compound	space group	system	method	formation energy at the VBM for charge state 0 [eV]
ordered In0.75Al0.25As	P-43m, no. 215	In_Al, in the growth regime where the defect forms most readily	r²SCAN+rVV10 with HSE06 band edges	-0.04